DFT results

CuGeON [No. 26], for T = 600 K; r²SCAN; frequency ω at which the normalized cumulative κL of 100 nm grains reaches 50%: 90 cm-1; frequency ω at which the normalized cumulative κL of 100 nm grains reaches 90%: 260 cm-1
Gd(SO4)(OH) [P21/c], at 300 K; r²SCAN; frequency ω at which the normalized cumulative κL of 100 nm grains reaches 50%: 60 cm-1; frequency ω at which the normalized cumulative κL of 100 nm grains reaches 90%: 181 cm-1
ZnCo2SbO6 [P1], at 600 K; r²SCAN+U; frequency ω at which the normalized cumulative κL of 100 nm grains reaches 50%: 77 cm-1; frequency ω at which the normalized cumulative κL of 100 nm grains reaches 90%: 209 cm-1
Cr2O5 [Pmmn], at 300 K; r²SCAN+U+rVV10; frequency ω at which the normalized cumulative κL of 100 nm grains reaches 50%: 98 cm-1; frequency ω at which the normalized cumulative κL of 100 nm grains reaches 90%: 385 cm-1
ZnNiAl4O8 [No. 160], for T = 600 K; r²SCAN+U; frequency ω at which the normalized cumulative κL of 100 nm grains reaches 50%: 155 cm-1; frequency ω at which the normalized cumulative κL of 100 nm grains reaches 90%: 478 cm-1
FeAsP [Pmn21], at 600 K; r²SCAN; frequency ω at which the normalized cumulative κL of 100 nm grains reaches 50%: 155 cm-1; frequency ω at which the normalized cumulative κL of 100 nm grains reaches 90%: 298 cm-1
MgScInS4 [No. 74], for T = 600 K; r²SCAN; frequency ω at which the normalized cumulative κL of 100 nm grains reaches 50%: 59 cm-1; frequency ω at which the normalized cumulative κL of 100 nm grains reaches 90%: 158 cm-1
Sr2Bi2O2Te3 [C2/m], at 300 K; r²SCAN+rVV10; frequency ω at which the normalized cumulative κL of 100 nm grains reaches 50%: 45 cm-1; frequency ω at which the normalized cumulative κL of 100 nm grains reaches 90%: 149 cm-1
ordered Sn0.5Ge0.5O2 [No. 109], for T = 600 K; r²SCAN; frequency ω at which the normalized cumulative κL of 100 nm grains reaches 50%: 119 cm-1; frequency ω at which the normalized cumulative κL of 100 nm grains reaches 90%: 318 cm-1
BaSrSi [No. 62], for T = 300 K; r²SCAN; frequency ω at which the normalized cumulative κL of 100 nm grains reaches 50%: 37 cm-1; frequency ω at which the normalized cumulative κL of 100 nm grains reaches 90%: 97 cm-1
Ga2Te3 [No. 9], for T = 300 K; r²SCAN+rVV10; frequency ω at which the normalized cumulative κL of 100 nm grains reaches 50%: 37 cm-1; frequency ω at which the normalized cumulative κL of 100 nm grains reaches 90%: 74 cm-1
Ba2MnHfO6 [Fm-3m], at 300 K; r²SCAN+U; frequency ω at which the normalized cumulative κL of 100 nm grains reaches 50%: 92 cm-1; frequency ω at which the normalized cumulative κL of 100 nm grains reaches 90%: 321 cm-1
InGa2AlO6 [C2/c], at 600 K; r²SCAN; frequency ω at which the normalized cumulative κL of 100 nm grains reaches 50%: 89 cm-1; frequency ω at which the normalized cumulative κL of 100 nm grains reaches 90%: 233 cm-1
KTbS2 [No. 166], for T = 600 K; r²SCAN+rVV10; frequency ω at which the normalized cumulative κL of 100 nm grains reaches 50%: 73 cm-1; frequency ω at which the normalized cumulative κL of 100 nm grains reaches 90%: 132 cm-1
Ba3B6O11(OH)2 [Pc], at 600 K; r²SCAN; frequency ω at which the normalized cumulative κL of 100 nm grains reaches 50%: 102 cm-1; frequency ω at which the normalized cumulative κL of 100 nm grains reaches 90%: 657 cm-1
CuFeAsO6 [No. 15], for T = 600 K; r²SCAN+U; frequency ω at which the normalized cumulative κL of 100 nm grains reaches 50%: 102 cm-1; frequency ω at which the normalized cumulative κL of 100 nm grains reaches 90%: 315 cm-1
TlLuSe2 [No. 166], for T = 600 K; r²SCAN+rVV10; frequency ω at which the normalized cumulative κL of 100 nm grains reaches 50%: 51 cm-1; frequency ω at which the normalized cumulative κL of 100 nm grains reaches 90%: 148 cm-1
AgGaGeSe4 [I-4], at 300 K; r²SCAN+rVV10; frequency ω at which the normalized cumulative κL of 100 nm grains reaches 50%: 35 cm-1; frequency ω at which the normalized cumulative κL of 100 nm grains reaches 90%: 78 cm-1
Ba4InNbO8 [No. 65], for T = 300 K; r²SCAN; frequency ω at which the normalized cumulative κL of 100 nm grains reaches 50%: 62 cm-1; frequency ω at which the normalized cumulative κL of 100 nm grains reaches 90%: 272 cm-1
Ba2MnTe3 [Pnma], at 300 K; r²SCAN+rVV10; frequency ω at which the normalized cumulative κL of 100 nm grains reaches 50%: 40 cm-1; frequency ω at which the normalized cumulative κL of 100 nm grains reaches 90%: 85 cm-1
Na2Cd3Br8 [C2/m], at 300 K; r²SCAN+rVV10; frequency ω at which the normalized cumulative κL of 100 nm grains reaches 50%: 25 cm-1; frequency ω at which the normalized cumulative κL of 100 nm grains reaches 90%: 80 cm-1
CaGd2O4 [No. 227], for T = 300 K; r²SCAN; frequency ω at which the normalized cumulative κL of 100 nm grains reaches 50%: 68 cm-1; frequency ω at which the normalized cumulative κL of 100 nm grains reaches 90%: 151 cm-1
Ag2AlBO4 [No. 82], for T = 600 K; r²SCAN; frequency ω at which the normalized cumulative κL of 100 nm grains reaches 50%: 164 cm-1; frequency ω at which the normalized cumulative κL of 100 nm grains reaches 90%: 450 cm-1
ScAsO4 [No. 63], for T = 600 K; r²SCAN; frequency ω at which the normalized cumulative κL of 100 nm grains reaches 50%: 100 cm-1; frequency ω at which the normalized cumulative κL of 100 nm grains reaches 90%: 309 cm-1
rhombohedral La2NiMnO6 [No. 148], for T = 600 K; r²SCAN+U; frequency ω at which the normalized cumulative κL of 100 nm grains reaches 50%: 119 cm-1; frequency ω at which the normalized cumulative κL of 100 nm grains reaches 90%: 430 cm-1
K4Na2TeO6 [No. 14], for T = 300 K; r²SCAN; frequency ω at which the normalized cumulative κL of 100 nm grains reaches 50%: 64 cm-1; frequency ω at which the normalized cumulative κL of 100 nm grains reaches 90%: 461 cm-1
BiCoSeO6 [No. 163], for T = 600 K; r²SCAN+U; frequency ω at which the normalized cumulative κL of 100 nm grains reaches 50%: 128 cm-1; frequency ω at which the normalized cumulative κL of 100 nm grains reaches 90%: 378 cm-1
HfTiO4 [P1], at 600 K; r²SCAN; frequency ω at which the normalized cumulative κL of 100 nm grains reaches 50%: 59 cm-1; frequency ω at which the normalized cumulative κL of 100 nm grains reaches 90%: 315 cm-1
double perovskite Dy2NiMnO6, for T = 600 K; r²SCAN+U; frequency ω at which the normalized cumulative κL of 100 nm grains reaches 50%: 73 cm-1; frequency ω at which the normalized cumulative κL of 100 nm grains reaches 90%: 266 cm-1
3R-MoTe2, for T = 600 K; r²SCAN+rVV10; frequency ω at which the normalized cumulative κL of 100 nm grains reaches 50%: 62 cm-1; frequency ω at which the normalized cumulative κL of 100 nm grains reaches 90%: 101 cm-1
ZnFe(CO3)2 [No. 2], for T = 600 K; r²SCAN+U; frequency ω at which the normalized cumulative κL of 100 nm grains reaches 50%: 103 cm-1; frequency ω at which the normalized cumulative κL of 100 nm grains reaches 90%: 302 cm-1
NbP2S6 [No. 1], for T = 600 K; r²SCAN+rVV10; frequency ω at which the normalized cumulative κL of 100 nm grains reaches 50%: 50 cm-1; frequency ω at which the normalized cumulative κL of 100 nm grains reaches 90%: 99 cm-1